crystal, symmetry, case, theory, remark, surface formation energy [J/m²], measured
Al3PAsSb(010) slab, Cm, 4.1 Å slab, GGA-PBEsol, -, 0.6, -
ZrSiC2(11-20) slab, P63mc, 4.9 Å slab, revPBE, doubtful: it includes the strain energy of another functional's geometry, 1.4, -
TiVO4(010) slab, Cmmm, 13.0 Å slab, SevenNet-0 (machine-learned potential), -, 0.4, -
AgLi3PCl(11-20) slab, R3m, 10.6 Å slab, GGA-PBEsol, -, 0.4, -
rock-salt cadmium(II) oxide(001) slab, -, 7.1 Å slab, GGA-PBEsol, -, 0.7, "CdO (Fm-3m): mean surface energy 0.5 J/m² (rough surface enthalpy from heat of dissolution of powder, heat of solution calorimetry)"
layered hexagonal scandium mononitride(11-20) slab, -, 9.2 Å slab, LAK, doubtful: it includes the strain energy of another functional's geometry, 1.6, -
MoWNb(001) slab, Cmcm, 9.1 Å slab, PET-OMat-S (machine-learned potential), -, 2.8, -
CsCl-type rubidium chloride(110) slab, -, 16.5 Å slab, PBE+D3(BJ), doubtful: it includes the strain energy of another functional's geometry, 0.3, -
NiPtRu2(110) slab, P4mm, 3.8 Å slab, GGA-PBE, -, 2.4, -
Ti8CN3(100) slab, Cmmm, 10.4 Å slab, GGA-PBEsol, -, 2.6, -
kagome iron germanide(10-10) slab, -, 5.7 Å slab, PET-OMat-S (machine-learned potential), -, 1.5, -
W3GeSi5, Fmm2, "(100) surface, 9.1 Å film", r2SCAN+SOC, doubtful: it includes the strain energy of another functional's geometry, 2.3, -
Li2AgCl3, Immm, "(010) surface, 13.1 Å film", GGA-PBE, doubtful: it includes the strain energy of another functional's geometry, 0.2, -
tetragonal zircon BVO(110) slab, -, 7.8 Å slab, GGA-PBE, -, 0.5, -
beta-germanium(IV) nitride(0001) slab, -, 7.7 Å slab, GGA-PBE, doubtful: it includes the strain energy of another functional's geometry, 2.0, -
Ir2MoZrSi2(010) slab, Pmc21, 14.5 Å slab, DFT-LDA, doubtful: it includes the strain energy of another functional's geometry, 3.0, -
L12 Fe3Ni, Pm-3m, "(111) surface, 4.1 Å film", GGA-PBEsol, doubtful: it includes the strain energy of another functional's geometry, 2.5, -
Al2CuCo(100) slab, Pmn21, 4.1 Å slab, PET-OMat-S (machine-learned potential), -, 1.4, -
elemental silver (Ag), -, "(001)-oriented surface, 10.4 Å slab", SCC-DFTB (tight binding), -, 1.2, Ag (Fm-3m): mean surface energy 1.12 J/m² (solid at melting point)
RhCuAl4, I422, "(100) surface, 6.0 Å film", revPBE, doubtful: it includes the strain energy of another functional's geometry, 1.6, -
gallium(III) arsenide (GaAs), -, "(110)-oriented surface, 14.2 Å slab", Tersoff (force field), -, 0.9, "surface energy 0.76 J/m² (single crystal, (110) face, double cantilever beam)"
t-tellurium(0001) slab, -, 15.9 Å slab, PET-OMat-S (machine-learned potential), -, 0.4, -
NaAu2CdGe2, Imm2, "(100) surface, 8.6 Å film", GGA-PBEsol, -, 0.9, -
Ga5InAs6(10-10) slab, P31m, 6.1 Å slab, GGA-PBEsol, -, 0.6, -
MgBaGe(100) slab, P4/nmm, 11.6 Å slab, MACE-MPA-0 (machine-learned potential), -, 0.7, -
AlGaAs2(11-20) slab, P3m1, 8.0 Å slab, PBE+D3, doubtful: it includes the strain energy of another functional's geometry, 0.8, -
ZnCdSe2(11-20) slab, R3m, 8.3 Å slab, PET-OMAD-S (machine-learned potential), -, 0.3, -
Li2SbNbO6(010) slab, Amm2, 6.6 Å slab, GGA-PBEsol, -, 0.1, -
NiPdCoFe3(010) slab, Amm2, 3.6 Å slab, r²SCAN, doubtful: it includes the strain energy of another functional's geometry, 2.1, -
NiAs-type chromium monotelluride(10-10) slab, -, 3.5 Å slab, DFT-LDA, doubtful: it includes the strain energy of another functional's geometry, 0.7, -
NiPtV(010) slab, Imm2, 7.3 Å slab, GGA-PBE, -, 2.7, -
TiTaCN, R3m, "(11-20) surface, 6.1 Å film", GGA-PBEsol, -, 3.3, -